* defect complex of an oxygen vacancy and an added nitrogen atom near the a-Al₂O₃/a-InGa₃Zn₂O₈ heterointerface, distance from interface 1 into the amorphous InGa₃Zn₂O₈: 2.6 Å: HISS (remark: one site in one model; includes a wider rearrangement of the stack; a lower structure may be missing; not checked against measurements) DFT reaction energy of passivation against N₂ molecules, EF at mid-gap in amorphous InGa₃Zn₂O₈ (negative values exothermic) 1.87 eV, E_reaction (passivation by NH₃, −3/2 H₂) at EF = E_midgap of a-InGa₃Zn₂O₈, negative for exothermic 3.09 eV